Compound & Symmetry & Functional & Result \\
\hline
InCo2Ge2 & C2/m, monoclinic & GGA-PBEsol & mean density of states in a window of roughly ±0.4 eV centred on EF 0.461 states/eV per atom; highest phonon frequency at q = 0 for the cell used in the calculation 322.5 1/cm \\
TaNbPt3 & Cmcm & r2SCAN+D3(BJ) & calculated E_gap 0.00 eV \\